First-principles data

antipolar Pbca Hf0.5Zr0.5O2 (100) slab in vacuum (6 cation layers), Miller indices referred to a 10.0 × 5.2 × 5.1 Å cell, alternating Hf and Zr planes, 1 H2O adsorbed per 27 Å² cell on each surface; r2SCAN+rVV10 (remark: not checked against measurements; sensitive to the arrangement of H); size of the vacuum-level shift from one face to the other: 0.00 eV; ionisation potential shift relative to the clean slab (measured from the bulk valence band maximum, averaged over the two faces): -0.87 eV
M-phase (P21/c) HfO2 (001) film with 6 layers of metal ions and vacuum on both sides, NH3 uptake: 2 per 26 Å² per face; HSE06 on r2SCAN+rVV10 geometries (remark: not checked against measurements; sensitive to the arrangement of H); size of the vacuum-level shift from one face to the other: 0.00 eV; ionisation potential shift relative to the clean slab (measured from the bulk valence band maximum, averaged over the two faces): -3.29 eV
a free-standing (-111) film of 5 cation layers cut from monoclinic (P21/c) ZrO2, with 1 NH3 taken up on each face per 44 Å² cell; LDA on r2SCAN+rVV10 geometries (remark: not checked against measurements; sensitive to the arrangement of H); size of the vacuum-level shift from one face to the other: 0.00 eV
free-standing slab model of the anatase (I41/amd) TiO2 (101) surface containing 4 cation layers, 2×1 in-plane cell, uptake of 1 NH3 per face per 39 Å²; PBEsol on r2SCAN+rVV10 geometries (remark: not checked against measurements; sensitive to the arrangement of H); size of the vacuum-level shift from one face to the other: 0.03 eV